Crystal & Functional & Remark & ΔE_f (vs. BH₃(g), H₂O(g), H₂(g)) [eV] \\
\hline
BHOH adsorbed on Ru(0001) & RPBE//rev-vdW-DF2 & the same calculation in rev-vdW-DF2 missed its lab check; a bond is so stretched that an adsorbate may be little more than its pieces & -2.50 \\